We ran r2SCAN on cadmium cyanamide (space group I$\bar{4}$2d) and found that its magnetization M is 0.0 μ_B/atom. When Cs$_2$AsSe$_2$ (space group C2/m) is calculated with HSE06+D3, the magnetization M is 0.0 μ_B/atom. As measured, SrRuO3 (orthorhombic perovskite, Pnma) has a saturation moment per atom of 0.28 μB. We ran r2SCAN on SRO (space group Cmcm) and found that its magnetization M is 0.0 μ_B/atom. When ZnTi$_4$N$_3$ (space group P6$_3$/mmc) is calculated with r2SCAN, the magnetization M is 0.0 μ_B/atom.